- Ca3PCl3 in Pm-3m, cubic: r2SCAN meta-GGA effective mass of electrons 0.46 m_0
- PbSrTi2O6 (lead strontium titanium oxide) in P4mm, tetragonal, uniaxial [110] strain of +1.5%: DFT (PBEsol) effective mass of electrons 0.63 m_0
- cubic GaP: DFT-LDA effective mass of electrons 0.31 m_0; vs measured: electron mass = 0.25 m_e (n-type, cyclotron mass, B along [100], pulsed-field cyclotron resonance)
- K2Zn6O7 in P42/mnm, -2.4% biaxial strain in the (001) plane: DFT (PBEsol) effective mass of electrons 0.23 m_0
- Ba2CaSn3O9 (barium calcium tin oxide) in Amm2, orthorhombic: DFT (PBE) effective mass of electrons 0.17 m_0
- GeSn2N4 in P21/m, -2% uniaxial strain along [001]: DFT (PBEsol) effective mass of electrons 0.13 m_0
- Rb4Pd3Ni3S8 (rubidium palladium nickel sulfide) in C2, monoclinic, (001) biaxial strain, ε = -1%: r2SCAN+rVV10 effective mass of electrons 1.11 m_0
- Y6ScGaN8 (yttrium scandium gallium nitride) in P2/m, monoclinic: DFT (PBEsol) (remark: doubtful: the gap is so narrow that the bands may be inverted) effective mass of electrons 0.17 m_0
- LiH2OCl in Cmcm, orthorhombic: DFT (PBEsol) effective mass of electrons 0.46 m_0
- Cd2Zn4S3Te3 in Cm, monoclinic: DFT (PBE) effective mass of electrons 0.10 m_0
- GeSc2Te4 in Cccm: TPSS (remark: doubtful: the gap is so narrow that the bands may be inverted) effective mass of electrons 0.34 m_0
- MgCdZnO3 (magnesium cadmium zinc oxide) in Cm, monoclinic, (001) biaxial strain, ε = +1.5%: r2SCAN meta-GGA effective mass of electrons 0.23 m_0
- 2H-WTe2 in P63/mmc: optB88-vdW effective mass of electrons 0.47 m_0
- InAlSe2 in Cm, -1% uniaxial strain along [100]: PBE+D3(BJ) (remark: doubtful) effective mass of electrons 0.24 m_0
- InAl3O6 (indium aluminum oxide) in Pm, monoclinic: DFT (PBE) effective mass of electrons 0.33 m_0
- Mg2Cd2SSeTe2 in Pmm2, orthorhombic: DFT (PBEsol) effective mass of electrons 0.14 m_0